First-principles data

Q: What does r2SCAN+rVV10 give for Im-3m Na(110) on I41/amd ThCl4(101)?
A: The closest atomic contact across the interface is 2.80 Å and the interface dipole barrier is -0.994 eV.

Q: What does r2SCAN+rVV10 give for W (110) [Im-3m] deposited on K2PdCl4 (100) [P4/mmm]?
A: The closest atomic contact across the interface is 2.47 Å and the interface dipole barrier is 1.54 eV.